MgNiN [P4/mmm, No. 123] | PBEsol+DMFT | maximum long-time d-shell magnetic moment in the paramagnetic phase: 0.241 μB | maximum instantaneous local moment of a d shell: 1.039 μB | quasiparticle mass enhancement factor m*/mb: 1.690
Fe3Sn [P63/mmc] | PBEsol+DMFT | maximum long-time d-shell magnetic moment in the paramagnetic phase: 1.651 μB | maximum instantaneous local moment of a d shell: 2.251 μB
Sc₆RuP₂ [P31m, No. 157] | PBEsol+DMFT | maximum long-time d-shell magnetic moment in the paramagnetic phase: 0.000 μB | maximum instantaneous local moment of a d shell: 1.478 μB
Fe₂Co₂Ge (0001) [R-3m, No. 166], slab thickness = 12.4 Å | PBEsol+DMFT | maximum long-time d-shell magnetic moment in the paramagnetic phase: 2.668 μB | maximum instantaneous local moment of a d shell: 2.809 μB
Ti₂MnFePt₂Al₂ [P-4m2, No. 115] | PBEsol+DMFT | maximum long-time d-shell magnetic moment in the paramagnetic phase: 1.010 μB | maximum instantaneous local moment of a d shell: 1.861 μB
Mn₂CoGa [F-43m, No. 216], Pt_Co, sublattice concentration 1/8 | PBEsol+DMFT | maximum long-time d-shell magnetic moment in the paramagnetic phase: 3.356 μB | maximum instantaneous local moment of a d shell: 3.561 μB
Cr₆Rh₅Pt (001) [Immm, No. 71], slab thickness = 5.6 Å | PBEsol+DMFT | maximum long-time d-shell magnetic moment in the paramagnetic phase: 3.665 μB | maximum instantaneous local moment of a d shell: 3.890 μB
Ti₂VC₂ (001) [C2/m, No. 12], slab thickness = 5.5 Å | PBEsol+DMFT | maximum long-time d-shell magnetic moment in the paramagnetic phase: 0.472 μB | maximum instantaneous local moment of a d shell: 1.891 μB | quasiparticle mass enhancement factor m*/mb: 1.277
ScNiCu [Cmcm] | PBEsol+DMFT | maximum long-time d-shell magnetic moment in the paramagnetic phase: 0.025 μB | maximum instantaneous local moment of a d shell: 0.982 μB | quasiparticle mass enhancement factor m*/mb: 1.070
MoIr₂Co [Cmcm, No. 63], neutral V_Co, periodic cell with 32 atoms | PBEsol+DMFT | maximum long-time d-shell magnetic moment in the paramagnetic phase: 0.311 μB | maximum instantaneous local moment of a d shell: 1.760 μB
WCrO₄ (010) [Cmmm, No. 65], slab thickness = 13.4 Å | PBEsol+DMFT (remark: not the ground state) | maximum long-time d-shell magnetic moment in the paramagnetic phase: 3.602 μB | maximum instantaneous local moment of a d shell: 3.718 μB
Hf₄MnFe₃ [P4/mmm, No. 123] | PBEsol+DMFT | maximum long-time d-shell magnetic moment in the paramagnetic phase: 0.529 μB | maximum instantaneous local moment of a d shell: 1.897 μB
RuIrO₄ [I4₁md, No. 109] | PBEsol+DMFT | maximum long-time d-shell magnetic moment in the paramagnetic phase: 0.361 μB | maximum instantaneous local moment of a d shell: 1.499 μB | quasiparticle mass enhancement factor m*/mb: 1.263
VPt₂S₆ [P-3m1, No. 164], Cr_V, sublattice concentration 1/4 | PBEsol+DMFT | maximum long-time d-shell magnetic moment in the paramagnetic phase: 3.028 μB | maximum instantaneous local moment of a d shell: 3.280 μB
L12 TiRh₃, Lu_Ti, 12.5% Lu-doped | PBEsol+DMFT | maximum long-time d-shell magnetic moment in the paramagnetic phase: 0.097 μB | maximum instantaneous local moment of a d shell: 1.560 μB
ZrNiAuAl (10-10) [P-3m1, No. 164], slab thickness = 3.7 Å | PBEsol+DMFT | maximum long-time d-shell magnetic moment in the paramagnetic phase: 0.064 μB | maximum instantaneous local moment of a d shell: 1.009 μB | quasiparticle mass enhancement factor m*/mb: 1.085
MnFeAu₄Ag₁₂ [P-1, No. 2] | PBEsol+DMFT | maximum long-time d-shell magnetic moment in the paramagnetic phase: 3.826 μB | maximum instantaneous local moment of a d shell: 3.903 μB
NiTl₂OsO₆ [Fm-3m, No. 225], In_Ni, sublattice concentration 1/4 | PBEsol+DMFT (remark: not the ground state) | maximum long-time d-shell magnetic moment in the paramagnetic phase: 1.880 μB | maximum instantaneous local moment of a d shell: 1.922 μB
Ti₂Cr₂C₃ (001) [C2/m, No. 12], slab thickness = 9.6 Å | PBEsol+DMFT (remark: doubtful: the result may owe much to the strain of another method's geometry) | maximum long-time d-shell magnetic moment in the paramagnetic phase: 1.450 μB | maximum instantaneous local moment of a d shell: 2.334 μB
Hf₃TaFe₄ [P4/mmm, No. 123], neutral V_Hf (site 2 of 2), periodic cell with 32 atoms | PBEsol+DMFT | maximum long-time d-shell magnetic moment in the paramagnetic phase: 0.466 μB | maximum instantaneous local moment of a d shell: 1.774 μB
TaMnIrRh [I-4m2] | PBEsol+DMFT | maximum long-time d-shell magnetic moment in the paramagnetic phase: 3.021 μB | maximum instantaneous local moment of a d shell: 3.324 μB
Zr₂FePtSb₂ [I-42d, No. 122] | PBEsol+DMFT | maximum long-time d-shell magnetic moment in the paramagnetic phase: 0.027 μB | maximum instantaneous local moment of a d shell: 1.678 μB
BaLa₂RuO₆ [R-3, No. 148] | PBEsol+DMFT | maximum long-time d-shell magnetic moment in the paramagnetic phase: 1.744 μB | maximum instantaneous local moment of a d shell: 2.101 μB
Ti₂TaSn (110) [P4/mmm, No. 123], slab thickness = 4.8 Å | PBEsol+DMFT | maximum long-time d-shell magnetic moment in the paramagnetic phase: 0.329 μB | maximum instantaneous local moment of a d shell: 1.660 μB | quasiparticle mass enhancement factor m*/mb: 1.218